DFT results

Crystal & Case & Functional & Remark & Initial-state Ga 1s binding energy relative to the average for gallium in the defect-free film [eV] & Initial-state Ga 1s core-level binding energy shift relative to the same atom in the defect-free structure [eV] \\
\hline
low-density amorphous InGaZnO$_4$ (5.53 g/cm³) & Ga atom (bonded to 4 O; 3.67 Å from the defect) at an O vacancy holding one H (charge +1; as H on metal; the missing O was bonded to 3 In and 1 Zn; nearest metals In at 1.8 Å, In at 2.5 Å, In at 2.8 Å, In at 2.9 Å and Zn at 3.0 Å) & r2SCAN & not checked against measurements; a learned potential made the glass; without the cell's charged background, about 0.2 eV higher per unit of positive charge; with the core hole its sign may differ & 0.13 & -0.12 \\
amorphous form of Ga$_2$O$_3$ & Ga atom (neighbours O at 1.84, 1.91, 1.97 and 2.01 Å; H at 1.71 Å; nearest metal Ga at 2.85 Å; 1.71 Å from the defect) at an O vacancy holding two H (charge +2; as one H on metal and a hydroxyl; the missing O was bonded to 3 Ga; nearest metals Ga at 1.8 Å, Ga at 1.9 Å, Ga at 2.4 Å, Ga at 3.1 Å and Ga at 3.5 Å) & r2SCAN & not checked against measurements; a learned potential made the glass; without the cell's charged background, about 0.2 eV higher per unit of positive charge; with the core hole its sign may differ & 0.69 & 0.62 \\
amorphous In-Ga-Zn oxide (In:Ga:Zn = 1:1:2) & Ga atom (bonded to 4 O; 3.59 Å from the defect) at an O vacancy holding one H (charge -1; as H on metal; the missing O was bonded to 1 In and 2 Zn; nearest metals Zn at 1.9 Å, Zn at 2.3 Å, Zn at 2.9 Å, In at 2.9 Å and Zn at 3.3 Å) & r2SCAN & not checked against measurements; a learned potential made the glass; it may ionize in a larger cell; metals trap two of the electrons, and in HSE06 such forms are almost never as stable as charge +1; includes a lasting rearrangement of the glass; without the cell's charged background, about 0.2 eV higher per unit of positive charge; with the core hole its sign may differ & -0.21 & 0.03 \\
amorphous In-Ga-Zn oxide (In:Ga:Zn = 2:1:2) & Ga atom (bonded to 4 O; 2.73 Å from the defect) at interstitial H (charge +1; as a hydroxyl; nearest metals In at 2.5 Å, Ga at 2.7 Å, In at 2.7 Å, In at 2.9 Å and Ga at 2.9 Å) & r2SCAN & not checked against measurements; a learned potential made the glass; without the cell's charged background, about 0.2 eV higher per unit of positive charge; with the core hole its sign may differ & -0.29 & -0.04 \\